Compound	System	Theory	Remark	Result
elementary step HCOOH* → COOH* + H* on O-covered Mo(110) with 6.2 preadsorbed O atoms per nm²	cell cross-section 1.12 nm^2	r2SCAN+rVV10//rev-vdW-DF2	not checked against measurements; the layer rearranges into a higher form than its reference, and a lower one may exist	ΔE_rxn (species adsorbed separately) -0.56 eV
Ru(0001) (clean surface)	reaction [C5H9O2]* + HfCl4 → Cl* + [C5H9O2]HfCl3* at a full inhibitor layer of pivalic acid (bound by tBuCOOH → C5H9O2* + ½ H2; 3.8 per nm²), simulation cell cross-section 1.57 nm²	optB88-vdW//r2SCAN+rVV10	not checked against measurements; a product has no bond to the surface, and might desorb	adsorbed-product state energy with respect to the isolated reactants -1.72 eV
amorphous SiO2 structure of typical density obtained via bond-switching moves	reaction Si-O + HF → Si-F + H-O of one molecule with one Si-O bond, scission of a representative 1.61 Å bond, with 4 O around the attacked silicon and 2 Si subtending 141° at the leaving oxygen	PBE0-D3(BJ) on r2SCAN+rVV10 geometries	the same calculation in r2SCAN+rVV10 missed its lab check on reaction energies; the glass is a bond-switching model	energy change on reaction, starting from the free gas and the gas-free glass (negative when favoured) 0.33 eV